A germanium substitutional on zirconium neighboring a niobium substitutional on zirconium in monoclinic O$_{2}$Zr [P2$_{1}$/c] (charge -2, spin 1/2, about C1 symmetry, nucleus: Zr with 7 O at 2.05 to 2.28 Å, 3.42 Å from the atom with the most spin) was studied in PBEsol on HSE06 geometries (remark: hardly checked against measurements for such a metal; the isotropic part is numerically unsure by about 3 MHz; the isotropic part lacks core polarization), where its isotropic ⁹¹Zr hyperfine coupling a equals -13.7 MHz.
A nitrogen substitutional on oxygen neighboring an yttrium substitutional on hafnium in HfO$_{4}$Zr [Pc] (polar orthorhombic phase, Hf and Zr in alternate (001) planes, charge +3, spin 1/2, on the O site with 2 Hf and 1 Zr at a mean 2.11 Å, about C1 symmetry, nucleus: Zr with 6 O at 1.99 to 2.24 Å and 1 N at 2.26 Å, 2.26 Å from the atom with the most spin) was studied in r²SCAN on HSE06 geometries (remark: the isotropic part is numerically unsure by about 3 MHz; the isotropic part lacks core polarization; in a test radical the isotropic part was over 25% off the all-electron value), where its isotropic ⁹¹Zr hyperfine coupling a equals 9.43 MHz.